Nb7Cu (P4/mmm), on the lattice of Nb7Au / HSE06 (remark: without LO-TO splitting) / highest zone-center phonon: 231 cm-1
Zr2Zn2Ag2InAl (P-4m2) / MACE-MPA-0 (machine-learned potential) (remark: without LO-TO splitting) / highest zone-center phonon: 238 cm-1